{"formula": "Mg3AgIn12", "sg": "P4/mmm", "case": "neutral V_Mg defect (site 1 of 2), simulation box of 32 atoms", "xc": "HSE06", "density of states within about 0.4 eV of the Fermi level [states/eV per atom]": 0.389}